Simulation summary

Compound, Symmetry, System, Method, Remark, Result
bixbyite In₂O₃, Ia3̄, "Zn-vacancy pair (Zn_In–V_In), In sites with 6 O ligands, mean bond length 2.18 Å, and 6 O ligands, mean bond length 2.19 Å, net spin moment 3 μB when the charge is +1 and 2 μB when it is 0", HSE06 hybrid DFT, "the same atoms are lower as another defect; the spin is unsure; the carrier changes its orbital on the way; the host also self-traps holes; from an extrapolated curve; such barriers missed their lab check, and real ones can be far lower", classical barrier for hole capture at charge state 0 (configuration-coordinate diagram) 0.00 eV
fluorinated β-Ga₂O₃(010) with 2.9 terminal and 8.7 bridging F per nm², -, "etch step *GaF3 + *O + HF(g) + H2O(g) → *GaF3-F + *O-H + H2O(g) (HF splitting its H-F bond over GaF3 and O, with H2O as the proton's relay), 1.37 nm² slab model", HSE06-D3(BJ)//r²SCAN+rVV10, "not checked against measurements; the product is barely a minimum; the surface is metastable, as it has a lower form", reaction energy from separated reactants to adsorbed products -1.60 eV; E_des of the gaseous product 0.80 eV
RhAl, Pm3̄m, "interstitial S, most stable position, S coordination: 2 Al + 4 Rh", r2SCAN meta-GGA, -, partial charge on sulfur from Bader analysis -1.28 e; Bader atomic volume of sulfur 15.0 Å3
H-covered GaN(0001̄) surface, -, "neutral Ge atom on Ga's site, 3/4 ML H, 1.05 nm² supercell", rev-vdW-DF2//r²SCAN+rVV10, r2SCAN+rVV10 missed its lab check; the polar slab has an unscreened field, "E_seg, 6th → 4th layer (negative if favorable) -0.04 eV"
Co diffusion along the coincidence interface of Cu(001) with TiN(001), -, "13:9 lattice match, 33.7° rotation, strains of 1.5% and 1.5% in TiN", DFT (PBEsol), the same calculation in r2SCAN missed its lab check; an idealized interface; may depend on the cell's width, "interstitial or interstitialcy Co defect energy, with the most stable Co state there as zero 0.39 eV"
thermal ALD of Ir on Ir(211) using Ir(hfac)(CO)₂ followed by Si₂H₆, -, "doses: 10 Pa for 2 s then 100 Pa for 10 s, with 5 s purges, hfac: hexafluoroacetylacetonate", a mean-field microkinetic model on rev-vdW-DF2 (worse than guessing on published processes), "this model missed its lab check; every site acts as a step edge in the model; the precursor already loosens a ligand as it lands; the model has no sink for the precursor's carbon, so any that stays limits growth; no growth of Ir, with solid SiC favoured; that may be false, as this functional puts deposition too far uphill; not yet steady", net areal density of Ir atoms added per cycle at 100 °C 0.00 atoms/nm²
amorphous In-Zn mixed oxide with a molar In-to-Zn ratio of 5:1, -, "O atom (bonded to 3 In; 3.15 Å from the defect) at an O vacancy (charge 0; the missing O was bonded to 2 In and 2 Zn; nearest metals In at 1.6 Å, Zn at 1.9 Å, In at 2.2 Å, Zn at 2.7 Å and In at 3.8 Å)", r2SCAN meta-GGA, not checked against measurements; a learned potential made the glass; it may ionize in a larger cell; with the core hole its sign may differ, initial-state contribution to the O 1s binding energy shift from the average over O atoms in the defect-free film -0.26 eV; initial-state ΔBE(O 1s) vs. the same atom without the defect 0.23 eV
gas-phase protolysis Sc(acac)3 + HCl → Sc(acac)2Cl + Hacac, -, "Hacac: acetylacetone (enol), acac: acetylacetonate", PW6B95-D3(BJ)//ωB97X-D3(BJ), the same calculation in ωB97M-V missed its lab check on transition metals' reaction enthalpies, ΔH_r(T = 298 K) 25.4 kJ/mol